ScZrMn3Ga [P6_3mc, no. 186]; r²SCAN; maximum local magnetic moment: 3.44 Bohr magnetons; magnetisation μ_0M: 0.00 T; unsigned degree of spin polarisation at E_F: 0.00 %; min(E_non-FM) − E_FM: -8 meV per magnetic atom
Ba2Mn2Ni5ZnGe2As2 [I4/mmm]; r²SCAN; formation energy: -0.5 eV atom⁻¹
CuMgV2O6 [P-1, no. 2]; r2SCAN+U (remark: the magnetic order is undecided); magnetic moment: 0.1 μB/atom
ScGaTiO5 [Pnma, no. 62], NSP calculation; r2SCAN+U; D_calc: 4.27 g/cm³